Hf3InC (Pm-3m); DFT (r2SCAN); computed band gap: 0.00 eV
hexagonal Zr₆RhBi₂ (P6̄2m, hexagonal); DFT (r2SCAN); resistivity at 300 K of a square wire 8 nm wide in r2SCAN: 30.4 μΩ cm
triclinic Sn₂(PO₄)(OH) (P1, triclinic); r2SCAN+rVV10; density: 4.27 g/cm³; energy above competing phases: 36 meV/atom; cohesive energy: 4.78 eV/atom
Na4BaAsP (R3m); r2SCAN+rVV10; computed Kane energy of the transition across the least direct gap: 7.25 eV
tetragonal MgHgIn (P4mm, tetragonal), wavelength: 250, thickness: 10; PBEsol, for the best-conducting or the mean polarisation; energy of the lowest plasmon for the best-conducting or the mean polarisation: 9.86 eV
tetragonal CaTaN₂ (P4/nmm, tetragonal); DFT (r2SCAN); magnetic moment: 0.00 μB/atom
orthorhombic Pt₂TeCl₂ (Ibam, orthorhombic); r2SCAN+rVV10; magnetic moment: 0.00 μB/atom
SrPtBe (P213); DFT (r2SCAN); volume: 21.0 Å³/atom
orthorhombic BrCl (Cmcm, orthorhombic); r2SCAN+rVV10; volume: 28.1 Å³/atom
AgBe3ScS5 (R3m); DFT (r2SCAN); formation energy: -1.27 eV/atom
trigonal Mg₂Zn₂Ta₂O₉ (P3̄c1, trigonal), gap: G0W0; the Bethe-Salpeter equation (on r2SCAN's bands); binding energy of the lowest singlet exciton by the Bethe-Salpeter equation: 0.914 eV; height of the first bright exciton above the lowest singlet: 142 meV; separation of the lowest singlet from the first that isn't dark: 91 meV; total oscillator strength of the first bright exciton: 0.11 per nm³; best-polarised oscillator strength of the first bright exciton: 0.3 per nm³; height of the lowest singlet exciton above the lowest triplet: 126.8 meV
beta-InSe (P6₃/mmc, hexagonal); vdW-DF3-opt2; magnetic moment: 0.00 μB/atom